Calculations on a C atom (in C8H20N2OTa; bonded to 3 H and C; C-C 1.53 Å; one of 3 alike) of the adsorbed product of the step O-Ta(NtBu)(NEt2)2* + H2O → O-Ta(NtBu)(NEt2)(OH)* + HNEt2 (earlier: Ta(NtBu)(NEt2)3 binds at O-H and loses NEt2 as HNEt2) on hydroxylated monoclinic HfO2(-111), with 2.3 terminal OH and 2.3 bridging OH per nm² (coverage 0.76 per nm²) with HSE06 ΔSCF on r2SCAN+rVV10 geometries (remark: its lab check passed, but had no case like this; the product may have lower forms) yield an EB(C 1s) (adsorbate-free surface E_vac = 0, calibrated to one experimental line) of 289.54 eV. With DFT-PBEsol, we obtain for the band of the skeletal bend at CH bonded to two C and Hf (mixed with the bend of CH bonded to two C and Hf; skeletal bend at Hf bonded to 11 C and O; the higher in wavenumber of 2 such; 4 modes per cell) at the reacting site after the step O-H* + HfCp2Me2 → O-Hf(C5H5)2Me* + CH4 on α-cristobalite SiO2(101) with 4.9 single silanols per nm² (1.6 nm² cell) (remark: not checked against measurements; the product may have lower forms; rough, from few k-points) an infrared intensity per cell, sum of the two in-plane polarizations of 1.4 km/mol.